Calculated properties

- TmRu (Pm-3m), (110) surface: r2SCAN work function Φ 3.87 eV
- MgTi6Ru7 (R-3), (07-72) surface: r2SCAN work function Φ 3.85 eV
- Hf2SbN (P6_3/mmc), (10-11) surface: r2SCAN work function Φ 4.16 eV
- Ir2Ga (P2/m), (112) surface: r2SCAN work function Φ 5.11 eV